Na2Pb2Se3 (C2/m) by PET-OMat-S (machine-learned potential) => volume 33.6 Å³ per atom
CsBeAs (P-6m2) by MACE-MPA-0 (machine-learned potential) => volume 27.0 Å³ per atom
Hf3Mo (Immm) by rMS-RPBEl => volume 20.1 Å³ per atom
Mg2Te3Zn (P63/mcm) by SCAN => volume 27.5 Å³ per atom
C4Si3Ti (P3m1), +2.4% uniaxial strain along [0001] by MS-B86bl => volume 11.4 Å³ per atom
Ir7Ti (Fm-3m), -2% biaxial strain in the (001) plane by r²SCAN => volume 13.9 Å³ per atom
Cu2GaZr (Fm-3m) by GGA-PBEsol => volume 14.5 Å³ per atom
CdZn3SSe3 (Cm) by HSE => volume 23.6 Å³ per atom